First-principles data

crystal  symmetry  theory  lowest ω_opt(Γ) (< 0 if imaginary) [cm⁻¹]
S2Se4SnTi2  C2  HSE06+D3(BJ)  45.72